When monolayer CuScP$_{2}$Se$_{6}$ with a CuInP$_{2}$S$_{6}$-type structure (in a form with the mobile ion in the middle plane, moved towards the phosphorus, on the polar form's lattice) is calculated with r2SCAN+rVV10 (remark: not checked against measurements), the energy relative to the polar form is 15.33 meV per 10-atom cell.
We ran r2SCAN on a CuInP2S6-type monolayer of CuGaP2Se6 (in a form with the mobile ion in the middle plane, moved towards the other metal, on the polar form's lattice) (remark: not checked against measurements) and found that its energy relative to the polar form is 144.22 meV per 10-atom cell.
When monolayer AgScP$_{2}$S$_{6}$ with a CuInP$_{2}$S$_{6}$-type structure (zero-polarization structure, full cell relaxation) is calculated with r2SCAN (remark: not checked against measurements; it has no polar well), the energy relative to the polar form is 0.07 meV per 10-atom cell.